Computed values

Compound	Space group	Method	Remark	Result
WMo₂Ru₅	Fmm2	r²SCAN	-	imaginary part of the interband dielectric function at 0.5 eV 123; imaginary part of the interband dielectric function at 0.75 eV 81; imaginary part of the interband dielectric function at 1 eV 63; imaginary part of the interband dielectric function at 1.25 eV 56; imaginary part of the interband dielectric function at 1.5 eV 42; imaginary part of the interband dielectric function at 2 eV 40
CaCu₂Ge	P6₃/mmc	r²SCAN	-	partial DOS of Ca 3d states at EF per eV and Ca atom 0.35; partial DOS of Cu 3d states at EF per eV and Cu atom 0.084; partial DOS of Ge 4s states at EF per eV and Ge atom 0.030; partial DOS of Ge 4p states at EF per eV and Ge atom 0.32
Li₂Sm₂Ge₃	Cmcm	r²SCAN	-	electric field gradient Vzz at Li -0.06 ×10²¹ V/m²; ηQ(Li) 0.51; unsigned quadrupole coupling constant (QCC) of Li 0.058 MHz; max. NQR freq. (Li) 0.030 MHz
V₂WRu₉	R3m	r²SCAN	metallic, and in good metals electrons carry most of the heat	B/G 2.18; speed of longitudinal sound waves 6.34 km s⁻¹; transverse sound velocity 3.39 km s⁻¹; mean sound speed 3.78 km s⁻¹; Debye temp. 471 K; κL,min 1.3 W m⁻¹ K⁻¹
Gd₂H₂I₃Cl	P3m1	r2SCAN+rVV10	-	E_above_hull 9 meV/atom; atomisation energy per atom 3.92 eV/atom; D_calc 6.03 g/cm³; E_form (SOC) -1.543 eV/atom
YSbO₄	I4₁/a	r²SCAN	-	electric field gradient Vzz at O 11.5 ×10²¹ V/m²; ηQ(O) 0.04; unsigned quadrupole coupling constant (QCC) of O 7.12 MHz; max. NQR freq. (O) 2.14 MHz
Mo₅SiB₂	I4/mcm	r²SCAN	-	wavelength of the dip in R(λ) 400 nm; R_min at the reflectivity dip 45 %
Gd6WO12	R-3	r²SCAN	-	average volume of gadolinium atoms by Bader partitioning 14.6 Å³; average volume of tungsten atoms by Bader partitioning 8.8 Å³; average volume of oxygen atoms by Bader partitioning 14.3 Å³